Computed values

Formula, Space group, System, Theory, Remark, Result
wurtzite GaN, P63mc, "+2.4% uniaxial strain along [1-100], other dimensions held", r2SCAN, -, mean distance to the nearest neighbour 1.964 Å; shortest distance from Ga to its first shell of neighbours 1.964 Å; longest distance from Ga to its first shell of neighbours 1.973 Å
CuNiO2, "C2/m, No. 12", "biaxially strained by +1% in the (001) plane, cell otherwise fixed", r2SCAN, doubtful, mean distance to the nearest neighbour 1.995 Å; shortest distance from Cu to its first shell of neighbours 1.975 Å; longest distance from Cu to its first shell of neighbours 1.975 Å
CuNiRhZr, "Pmmm, No. 47", "uniaxial strain ∥ [001]: +4.5%, transverse dimensions constant", r2SCAN, -, mean distance to the nearest neighbour 2.656 Å; shortest distance from Rh to its first shell of neighbours 2.656 Å; longest distance from Rh to its first shell of neighbours 2.852 Å
Ag3Au2CuSn2, "Amm2, No. 38", constrained to the Ag3CuNi2Sn2 lattice, r2SCAN, -, mean distance to the nearest neighbour 2.759 Å; mean distance from the Au site to its 12 nearest neighbours 2.830 Å
Fe2MnPd3, "P4/mmm, No. 123", constrained to the MnFe2Co3 lattice, PBEsol, -, mean distance to the nearest neighbour 2.431 Å; mean distance from the Pd site to its first shell of neighbours 2.563 Å
CHfNTi, "R3m, No. 160", constrained to the VTiCN lattice, r2SCAN, -, mean distance to the nearest neighbour 2.077 Å; mean distance from the Hf site to its 6 nearest neighbours 2.143 Å
Se3Sn4Te, "R-3m, No. 166", "biaxially strained by +1.5% in the (0001) plane, cell otherwise fixed", PBEsol, -, mean distance to the nearest neighbour 3.027 Å; shortest distance from Se to its first shell of neighbours 3.008 Å; longest distance from Se to its first shell of neighbours 3.014 Å
FeGeLa3, "P4mm, No. 99", -, r2SCAN, doubtful, mean distance to the nearest neighbour 2.675 Å
N4Zr3, "C2/m, No. 12", -, r2SCAN, doubtful: two programs disagree under PBEsol, mean distance to the nearest neighbour 2.172 Å; lattice constant a 10.70 Å; lattice constant c 5.704 Å; mean distance from the Zr site to its 6 nearest neighbours 2.234 Å
AuF6Lu, "R-3, No. 148", constrained to the YAuF6 lattice, PBEsol, -, mean distance to the nearest neighbour 2.108 Å; mean distance from the Lu site to its 6 nearest neighbours 2.107 Å
Au2SiSb, R-3m, on the lattice of Au2GeSb, r2SCAN, -, mean distance to the nearest neighbour 2.697 Å; mean distance from the Si site to its 6 nearest neighbours 2.620 Å
HfO4Sn, "C2/c, No. 15", "biaxially strained by +1.5% in the (100) plane, cell otherwise fixed", r2SCAN, -, mean distance to the nearest neighbour 2.041 Å; shortest distance from O to its first shell of neighbours 2.012 Å; longest distance from O to its first shell of neighbours 2.231 Å
2H-AgAlO2, -, sheared by +1.12% between the [11-20] and [0001] axes, r2SCAN, -, mean distance to the nearest neighbour 1.965 Å; shortest distance from Al to its first shell of neighbours 1.916 Å; longest distance from Al to its first shell of neighbours 1.917 Å
α-P2W, -, sheared by +5.4% between the [100] and [010] axes, r2SCAN, -, mean distance to the nearest neighbour 2.366 Å; shortest distance from P to its first shell of neighbours 2.191 Å; longest distance from P to its first shell of neighbours 2.806 Å
MgSc2GeN4, I-42m, on the lattice of MgSc2SiN4, r2SCAN, -, mean distance to the nearest neighbour 1.941 Å; mean distance from the Ge site to its 4 nearest neighbours 1.864 Å
TiPdNiGa, F-43m, on the lattice of TiPdNiAl, r2SCAN, -, mean distance to the nearest neighbour 2.618 Å; mean distance from the Ga site to its 8 nearest neighbours 2.618 Å